When Zn5Al3 (Cmmm) is calculated with r²SCAN, the Zn 3d PDOS per atom integrated over occupied states is 10, the normalized first moment of the occupied Zn 3d projected density of states about EF is -7.96 eV, the Al 3p PDOS per atom integrated over occupied states is 2.9 and the normalized first moment of the occupied Al 3p projected density of states about EF is -4.42 eV. We ran r²SCAN+rVV10 on MnTa2S6 (C2/m) and found that its Mn 3d PDOS per atom integrated over occupied states is 5.4, its mean energy of the filled manganese 3d states measured from the valence band edge is -3.16 eV, its Ta 5d PDOS per atom integrated over occupied states is 3.7, its S 3p PDOS per atom integrated over occupied states is 4.5 and its mean energy of the filled sulfur 3p states measured from the valence band edge is -3.37 eV. When Y11Al2Ge8 (I4/mmm, No. 139) is calculated with r²SCAN, the Y 4d PDOS per atom integrated over occupied states is 2.0, the normalized first moment of the occupied Y 4d projected density of states about EF is -2.20 eV, the Al 3p PDOS per atom integrated over occupied states is 2.2, the normalized first moment of the occupied Al 3p projected density of states about EF is -2.45 eV, the Ge 4s PDOS per atom integrated over occupied states is 1.4 and the normalized first moment of the occupied Ge 4s projected density of states about EF is -8.41 eV. We ran r²SCAN+rVV10 on TlNpSe2Cl (P2_1/m, No. 11) and found that its Tl 6s PDOS per atom integrated over occupied states is 1.9, its mean energy of the filled thallium 6s states measured from the valence band edge is -3.94 eV, its Tl 6p PDOS per atom integrated over occupied states is 0.8, its Np 6d PDOS per atom integrated over occupied states is 2.2, its Np 5f PDOS per atom integrated over occupied states is 3.9 and its mean energy of the filled neptunium 5f states measured from the valence band edge is -0.89 eV. We ran r²SCAN+rVV10 on C14H13ClO4 (P-1, No. 2) and found that its C 2p PDOS per atom integrated over occupied states is 2.7, its mean energy of the filled carbon 2p states measured from the valence band edge is -4.65 eV, its H 1s PDOS per atom integrated over occupied states is 0.7, its mean energy of the filled hydrogen 1s states measured from the valence band edge is -4.70 eV, its O 2p PDOS per atom integrated over occupied states is 4.5 and its mean energy of the filled oxygen 2p states measured from the valence band edge is -3.76 eV. When YMg3Pd (P2_1/m, No. 11) is calculated with r²SCAN, the Y 4d PDOS per atom integrated over occupied states is 2.4, the normalized first moment of the occupied Y 4d projected density of states about EF is -1.89 eV, the Pd 4d PDOS per atom integrated over occupied states is 9.5 and the normalized first moment of the occupied Pd 4d projected density of states about EF is -3.49 eV. We ran r²SCAN+U on BaSrCeCrO6 (P1, No. 1) and found that its Cr 3d PDOS per atom integrated over occupied states is 3.9, its mean energy of the filled chromium 3d states measured from the valence band edge is -2.80 eV, its O 2p PDOS per atom integrated over occupied states is 4.9 and its mean energy of the filled oxygen 2p states measured from the valence band edge is -2.19 eV. We ran r²SCAN on SrNi5Sn2 (Immm, No. 71) and found that its Ni 3d PDOS per atom integrated over occupied states is 9.0, its normalized first moment of the occupied Ni 3d projected density of states about EF is -1.64 eV, its Sn 5s PDOS per atom integrated over occupied states is 1.6, its normalized first moment of the occupied Sn 5s projected density of states about EF is -7.83 eV, its Sn 5p PDOS per atom integrated over occupied states is 3.1 and its normalized first moment of the occupied Sn 5p projected density of states about EF is -3.24 eV. We ran r²SCAN on D019 WIr3 and found that its W 5d PDOS per atom integrated over occupied states is 4.8, its normalized first moment of the occupied W 5d projected density of states about EF is -4.10 eV, its Ir 5d PDOS per atom integrated over occupied states is 7.8 and its normalized first moment of the occupied Ir 5d projected density of states about EF is -4.23 eV. We ran r²SCAN on VMoGaC (P-6m2, No. 187) and found that its V 3d PDOS per atom integrated over occupied states is 3.9, its normalized first moment of the occupied V 3d projected density of states about EF is -2.71 eV, its Mo 4d PDOS per atom integrated over occupied states is 5.2, its normalized first moment of the occupied Mo 4d projected density of states about EF is -3.58 eV, its Ga 4s PDOS per atom integrated over occupied states is 1.1 and its normalized first moment of the occupied Ga 4s projected density of states about EF is -6.83 eV. When NiZnSn (P4/nmm, No. 129) is calculated with r²SCAN, the Sn 5p PDOS per atom integrated over occupied states is 3.2 and the normalized first moment of the occupied Sn 5p projected density of states about EF is -3.34 eV. When Sc2Cu2Sn (P4/mbm, No. 127) is calculated with r²SCAN, the Sc 3d PDOS per atom integrated over occupied states is 2.0, the normalized first moment of the occupied Sc 3d projected density of states about EF is -1.96 eV, the Cu 3d PDOS per atom integrated over occupied states is 9.7, the normalized first moment of the occupied Cu 3d projected density of states about EF is -3.54 eV, the Sn 5s PDOS per atom integrated over occupied states is 1.5 and the normalized first moment of the occupied Sn 5s projected density of states about EF is -7.89 eV. We ran r²SCAN on BiMnPa2O8 (I-4, No. 82) and found that its Pa 6d PDOS per atom integrated over occupied states is 1.5, its mean energy of the filled protactinium 6d states measured from the valence band edge is -4.51 eV, its Pa 5f PDOS per atom integrated over occupied states is 1.4, its mean energy of the filled protactinium 5f states measured from the valence band edge is -3.00 eV, its O 2p PDOS per atom integrated over occupied states is 4.7 and its mean energy of the filled oxygen 2p states measured from the valence band edge is -3.33 eV. We ran r²SCAN+rVV10 on PaTl3Po4 (Cmmm) and found that its Tl 6p PDOS per atom integrated over occupied states is 1.1, its mean energy of the filled thallium 6p states measured from the valence band edge is -3.60 eV, its Po 6p PDOS per atom integrated over occupied states is 4.1 and its mean energy of the filled polonium 6p states measured from the valence band edge is -2.28 eV. When Sc5Ni2Pd (I4/mcm, No. 140) is calculated with r²SCAN, the Sc 3d PDOS per atom integrated over occupied states is 1.8, the normalized first moment of the occupied Sc 3d projected density of states about EF is -1.80 eV, the Ni 3d PDOS per atom integrated over occupied states is 8.9, the normalized first moment of the occupied Ni 3d projected density of states about EF is -2.36 eV, the Pd 4d PDOS per atom integrated over occupied states is 9.3 and the normalized first moment of the occupied Pd 4d projected density of states about EF is -3.59 eV. When Ti4NbN (C2/c, No. 15) is calculated with r²SCAN, the Ti 3d PDOS per atom integrated over occupied states is 2.8, the normalized first moment of the occupied Ti 3d projected density of states about EF is -1.40 eV, the Nb 4d PDOS per atom integrated over occupied states is 4.4, the normalized first moment of the occupied Nb 4d projected density of states about EF is -1.39 eV, the N 2p PDOS per atom integrated over occupied states is 4.1 and the normalized first moment of the occupied N 2p projected density of states about EF is -5.25 eV. When GeV2O6 (P-1, No. 2) is calculated with r²SCAN+U, the Ge 4s PDOS per atom integrated over occupied states is 0.6, the mean energy of the filled germanium 4s states measured from the valence band edge is -9.16 eV, the Ge 4p PDOS per atom integrated over occupied states is 0.9, the mean energy of the filled germanium 4p states measured from the valence band edge is -6.17 eV, the V 3d PDOS per atom integrated over occupied states is 2.9 and the mean energy of the filled vanadium 3d states measured from the valence band edge is -3.75 eV. We ran r²SCAN on Mn2Co2GaGe (Pmc2_1, No. 26) and found that its Ga 4p PDOS per atom integrated over occupied states is 2.7, its normalized first moment of the occupied Ga 4p projected density of states about EF is -3.68 eV, its Ge 4s PDOS per atom integrated over occupied states is 1.5, its normalized first moment of the occupied Ge 4s projected density of states about EF is -9.80 eV, its Ge 4p PDOS per atom integrated over occupied states is 3.2 and its normalized first moment of the occupied Ge 4p projected density of states about EF is -4.30 eV. We ran r²SCAN+rVV10 on K3TaSe4 (Pnma, No. 62) and found that its K 3p PDOS per atom integrated over occupied states is 6.0, its mean energy of the filled potassium 3p states measured from the valence band edge is -13.28 eV, its Ta 5d PDOS per atom integrated over occupied states is 3.7, its Se 4p PDOS per atom integrated over occupied states is 4.8 and its mean energy of the filled selenium 4p states measured from the valence band edge is -1.56 eV. When Nb2S9 (P-1) is calculated with r²SCAN+rVV10, the Nb 4d PDOS per atom integrated over occupied states is 4.0, the mean energy of the filled niobium 4d states measured from the valence band edge is -3.23 eV, the S 3p PDOS per atom integrated over occupied states is 4.2 and the mean energy of the filled sulfur 3p states measured from the valence band edge is -3.90 eV. We ran r²SCAN on La3Ag4Zn4 (Immm, No. 71) and found that its Zn 3d PDOS per atom integrated over occupied states is 10 and its normalized first moment of the occupied Zn 3d projected density of states about EF is -7.42 eV. We ran r²SCAN on La4Rh12B3As (Im-3m) and found that its La 5d PDOS per atom integrated over occupied states is 2.0, its normalized first moment of the occupied La 5d projected density of states about EF is -2.59 eV, its La 4f PDOS per atom integrated over occupied states is 0.2, its normalized first moment of the occupied La 4f projected density of states about EF is -1.87 eV, its Rh 4d PDOS per atom integrated over occupied states is 8.3 and its normalized first moment of the occupied Rh 4d projected density of states about EF is -2.27 eV. When Sr2NiAsN (P4/mmm, No. 123) is calculated with r²SCAN, the Ni 3d PDOS per atom integrated over occupied states is 8.6, the normalized first moment of the occupied Ni 3d projected density of states about EF is -2.10 eV, the As 4s PDOS per atom integrated over occupied states is 1.8, the normalized first moment of the occupied As 4s projected density of states about EF is -9.83 eV, the As 4p PDOS per atom integrated over occupied states is 4.5 and the normalized first moment of the occupied As 4p projected density of states about EF is -1.73 eV. We ran r²SCAN+rVV10 on NaCHN4·H2O (Pmma, No. 51) and found that its C 2p PDOS per atom integrated over occupied states is 2.6, its mean energy of the filled carbon 2p states measured from the valence band edge is -4.79 eV, its O 2p PDOS per atom integrated over occupied states is 5.1, its mean energy of the filled oxygen 2p states measured from the valence band edge is -3.05 eV, its N 2p PDOS per atom integrated over occupied states is 3.4 and its mean energy of the filled nitrogen 2p states measured from the valence band edge is -3.18 eV.